First-principles data

gaseous Ni(MeCp)H, name: hydrido(methylcyclopentadienyl)nickel by CCSD(T)//ωB97X-D3(BJ) (remark: not checked against measurements) => IP_vert 8.11 eV, electron affinity (vertical) 1.19 eV, electron affinity E(optimized neutral) − E(optimized anion) 1.24 eV, anion VDE 1.69 eV
gaseous NbF5(NHMe2), name: (dimethylamine)pentafluoroniobium by B2GP-PLYP-D3(BJ)//ωB97X-D3(BJ) (remark: not checked against measurements) => IP_vert 11.62 eV, adiabatic ionisation potential (AIP) for forming the cation as weakly bound fragments 9.14 eV, electron affinity (vertical) 0.50 eV, electron affinity E(optimized neutral) − E(optimized anion) 1.31 eV, anion VDE 1.92 eV
gaseous ScCl3(NHMe2), name: trichloro(dimethylamine)scandium by CCSD(T)//ωB97X-D3(BJ) (remark: not checked against measurements) => IP_vert 10.99 eV, adiabatic ionisation potential (AIP) for forming the cation as weakly bound fragments 9.75 eV, electron affinity E(optimized neutral) − E(optimized anion) 0.37 eV, anion VDE 1.22 eV
gaseous YEt2(NH2), name: amidodiethylyttrium by CCSD(T)//ωB97X-D3(BJ) (remark: not checked against measurements) => IP_vert 7.82 eV, adiabatic IP (cation undergoes rearrangement) 7.07 eV, electron affinity (adiabatic, anion rearranged) 0.49 eV, VDE of the rearranged anion 0.85 eV
gaseous PMe2(NiPr2), name: (diisopropylamino)dimethylphosphine by r2SCAN-D4//ωB97X-D3(BJ) (remark: not checked against measurements) => IP_vert 7.45 eV, adiabatic ionisation potential (AIP) 6.74 eV
gaseous MgCp(NHtBu), name: (tert-butylamido)(cyclopentadienyl)magnesium by r2SCAN-D4//ωB97X-D3(BJ) (remark: not checked against measurements) => IP_vert 7.11 eV, adiabatic ionisation potential (AIP) 6.94 eV
gaseous GeH3(hmds), name: (bis(trimethylsilyl)amino)germane by PBE0-D3(BJ)//ωB97X-D3(BJ) (remark: not checked against measurements) => IP_vert 8.28 eV, adiabatic ionisation potential (AIP) 7.84 eV
gaseous RuMeF3, name: trifluoro(methyl)ruthenium by r2SCAN-D4//ωB97X-D3(BJ) (remark: not checked against measurements; a ground state's spin is unsure; this method's vertical and adiabatic electronic energies are in an impossible order, so at least one is poor) => IP_vert 9.65 eV